DFT results

Within PBEsol on r²SCAN geometries, Li on Ti's site in amorphous Ti35Al15N50 (mean over sites) (remark: not checked against measurements; a learned potential made the glass) is found to have an E_sub (vs. bulk Li and bulk Ti) of 1.24 eV.
Within RPBE on rescaled rev-vdW-DF2 geometries, the Nb_Ni defect 0.2 Å beneath the Al/Ni-terminated (110) surface of NiAl (remark: the same calculation in rev-vdW-DF2 missed its lab check on pure metals) is found to have an incorporation energy of Nb in place of Ni with respect to crystalline Nb and ferromagnetic crystalline Ni of 1.62 eV and a solute segregation energy (zero at the corresponding site 4.2 Å deep, negative where this site is more stable) of -0.51 eV.
Within rev-vdW-DF2, one Sc atom filling a monovacancy 3.7 Å beneath the Cu(110) surface (remark: this method missed its lab check on pure metals) is found to have a Sc-for-Cu substitution energy vs. solid scandium and copper of -0.19 eV.
Within rev-vdW-DF2, the Al-terminated Al₃Ti(110) surface with one Al atom at 4.0 Å depth replaced by Rh (Rh moves off-site on relaxation) (remark: this method missed its lab check on pure metals) is found to have a Rh-for-Al substitution energy vs. solid rhodium and aluminum of 0.43 eV.
Ir in place of one Ni atom 0.7 Å below the Si-terminated NiSi2(111) surface was studied in rev-vdW-DF2 (remark: this method missed its lab check on pure metals), where its incorporation energy of Ir in place of Ni with respect to crystalline Ir and ferromagnetic crystalline Ni equals -0.38 eV and its solute segregation energy (zero at the corresponding site 3.8 Å deep, negative where this site is more stable) equals 0.18 eV.
one Sc atom filling a monovacancy 2.3 Å beneath the Pd(111) surface was studied in RPBE on rescaled rev-vdW-DF2 geometries (remark: the same calculation in rev-vdW-DF2 missed its lab check on pure metals), where its Sc-for-Pd substitution energy vs. solid scandium and palladium equals -3.93 eV and its solute segregation energy (zero at the corresponding site 4.5 Å deep, negative where this site is more stable) equals -0.28 eV.
Si-terminated PtSi(011) with one Pt atom 4.0 Å below the surface replaced by H (b < a < c, H relaxed to the side of the vacancy, includes forming the vacancy) was studied in rev-vdW-DF2 (remark: this method missed its lab check on pure metals), where its E_sub(H_Pt), references ½ H₂ gas and solid Pt equals 2.19 eV.
Si-terminated Mo₃Si(110) with one Mo atom 2.4 Å below the surface replaced by Pd was studied in RPBE on rescaled rev-vdW-DF2 geometries (remark: the same calculation in rev-vdW-DF2 missed its lab check on pure metals), where its Pd-for-Mo substitution energy vs. solid palladium and molybdenum equals 0.91 eV and its solute segregation energy (zero at the corresponding site 4.1 Å deep, negative where this site is more stable) equals -0.36 eV.